Calculated properties

Cd4SnSe2Te3 [R3m] by PET-OMAD-S (machine-learned potential) -> compression modulus 55 GPa
HfAg3S4 [P-43m] by r2SCAN meta-GGA -> unit cell dimension a 6.109 Å, ρ 4.590 g/cm^3, mean nearest-neighbour (NN) spacing 2.461 Å
LaCuSeTe [R-3m] by evGW@r2SCAN -> calculated minimum vertical band gap 1.447 eV
TiIr2 [Cmmm] by r2SCAN meta-GGA -> calculated VBM–CBM gap 0.00 eV